{"compound": "hexagonal Mn1 Sn4 Ti1", "space_group": "P6_222, hexagonal", "system": "double counting: fixed, kelvin: 600", "method": "r2SCAN+DMFT at 600 K with a fixed double counting, paramagnetic", "band gap of the paramagnetic state from DMFT [eV]": 0.0, "maximum single-axis long-lived local moment of the paramagnetic phase from DMFT [μB]": 2.80, "maximum root-mean-square z component of the instantaneous local moment in DMFT [μB]": 3.15}